## triclinic MoPt2Se2S3Te in P1, No. 1
DFT-LDA results
remark: doubtful: it includes the strain energy of another functional's geometry
energy of mixing ΔE_mix (reference states: MoPt2Se5Te and MoPt2S5Te, both in space group Cm): -1.489 meV/atom

## MoPt2Se4STe in P1
MACE-MPA-0 (machine-learned potential) results
remark: doubtful: it includes the strain energy of another functional's geometry
energy of mixing ΔE_mix (reference states: MoPt2Se5Te and MoPt2S5Te, both in space group Cm): -6.279 meV/atom